r2SCAN meta-GGA run on In₃AsS₃ [Cm] finished: ρ_calc = 4.56 g/cc, decomposition energy (negative if stable) = 26 meV atom⁻¹, E_coh = 3.33 eV atom⁻¹